Simulation summary

- (11-20) Cs2 F6 Fe1 surface (P-3m1), 6.1 Å thick film: DFT-PBEsol surface energy 0.2 J/m2